PBE predicts that L12 PtCu3 (111) (t_film = 6.5 Å) (remark: doubtful) has a DOS near E_F (about ±0.2 eV) of 0.348 states/eV per atom.

WC gives orthorhombic NbMo2 (100) (Fmmm) (t_film = 6.4 Å) (remark: doubtful: it includes the strain energy of another functional's geometry) a specific surface energy of 3.61 J m-2.

PBE predicts that rocksalt TiN (001) (t_film = 6.3 Å) has a DOS near E_F (about ±0.2 eV) of 0.388 states/eV per atom.

WC predicts that titanium replacing hafnium in cubic BaHfAl4 (F-43m) (1 out of 4) has a DOS near E_F (about ±0.4 eV) of 0.604 states/eV per atom, a spin polarization around the Fermi energy of 6.80 %, a total spin moment per cell of 2.139 μ_B and a maximum spin magnetic moment on a single atom of 1.478 μ_B.

PBEsol gives hexagonal diamond Si a cell parameter a of 3.830 Å, a c-axis length of 6.332 Å, a ρ_calc of 2.319 g/cm3, a mean NN distance of 2.351 Å and a smallest separation between two non-hydrogen atoms of 2.351 Å. As measured, Si (P63/mmc) has a = 3.8, c = 6.28 Å (Si(IV), hexagonal hP4, 293 K, metastable phase). As measured, Si (phase not stated) has a density of 2.33 g/cm³ (p+ diffused layer).

PBEsol gives orthorhombic ordered ZnS0.6Se0.2Te0.2 (100) (Imm2) (t_film = 7.9 Å) a theoretical min. direct gap of 1.497 eV.

r²SCAN gives orthorhombic ordered NbW0.5Mo0.5 (010) (Cmmm) (t_film = 9.1 Å) a theoretical bandgap of 0.00 eV.

PBE+D3(BJ) gives tetragonal ZnGa2S4 (101) (I-42m) (t_film = 4.6 Å) an electron affinity (EA) of 3.98 eV.

PBEsol predicts that tetragonal CeRu2Si2 (100) (I4/mmm) (t_film = 6.2 Å) has a mean NN distance of 2.500 Å, a distance between the top and bottom atomic planes of the slab of 4.150 Å and a separation of the closest pair of atoms of 2.313 Å.

PBEsol gives orthorhombic PdSeS (Pca21) a cell parameter a of 7.434 Å, a unit-cell edge length b of 5.715 Å, a c-axis length of 5.621 Å, a ρ_calc of 6.048 g/cm3, a mean NN distance of 2.276 Å and a separation of the closest pair of atoms of 2.253 Å.

PBE gives selenium replacing chlorine (7-fold site) in monoclinic Cs2LiCl3 (P21/m) (1 out of 12) a substitutional energy of 3.14 eV.

r²SCAN gives sulfur replacing nitrogen (site 4 of 4) in monoclinic YSc5N6 (P2/m) (1 out of 12) a cell parameter a of 5.691 Å, a unit-cell edge length b of 3.283 Å, a c-axis length of 8.017 Å, a mean dopant-site bond length (CN = 6) of 2.450 Å and a change in average atomic volume of 3.948 %.

optB88-vdW gives rhombohedral Ga2NP (11-20) (R3m) (t_film = 7.1 Å) an electron affinity (EA) of 4.64 eV.

PBE0 predicts that silicon replacing gallium (site 3 of 4) in trigonal ordered GaSe0.75S0.25 (P3m1) (25% Si substitution) (remark: doubtful) has a total spin moment per cell of 0.251 μ_B and a maximum spin magnetic moment on a single atom of 0.063 μ_B.

PBEsol predicts that trigonal ordered Hg0.5Cd0.5S0.5Te0.5 (11-20) (P3m1) (t_film = 6.5 Å) has an electron affinity (EA) of 4.00 eV.

vdW-DF-cx gives alpha-MoB2 (11-20) (t_film = 10.6 Å) (remark: doubtful: it includes the strain energy of another functional's geometry) a specific surface energy of 2.71 J m-2.

PBEsol predicts that orthorhombic CoNiB (010) (Ima2) (t_film = 4.9 Å) has a specific surface energy of 3.20 J m-2.

PBE predicts that Ag substituting for Cu in CoCuSi4 (R-3m) (1 in 4) has a substitutional energy of 1.36 eV.

r2SCAN+rVV10 gives tantalum replacing molybdenum in orthorhombic TiMoSi (Ima2) (12.5% Ta substitution) a DOS near E_F (about ±0.4 eV) of 0.683 states/eV per atom.

r²SCAN gives monoclinic ordered Cd0.75Zn0.25Te (010) (Cm) (t_film = 9.0 Å) an electron affinity (EA) of 3.37 eV.

r²SCAN gives the (001) surface of BaH2 (Pnma) (7.8 Å film) a theoretical bandgap of 3.10 eV.

PBEsol gives a (100)-cut slab of Hf2Pd (ca. 8 Å thick, outermost palladium exchanged for mercury) a DOS near E_F (about ±0.2 eV) of 1.044 states/eV per atom.

PBE predicts that rhombohedral ordered AlP0.2As0.8 (R3m) has an electron effective mass m* of 0.33 m_0.

r²SCAN gives phosphorus replacing germanium in wurtzite Si0.5Ge0.5 (P63mc) (1 out of 24) (remark: doubtful) a substitutional energy of 0.48 eV.